| compound | space group | case | method | vacancy formation energy of the most electronegative element [eV] | M_tot(with vacancy) − M_tot(pristine) [μB] |
|---|---|---|---|---|---|
| Cu2HfIn | Fm-3m, #225 | neutral vacant Cu site | r2SCAN | 0.42 | 0.00 |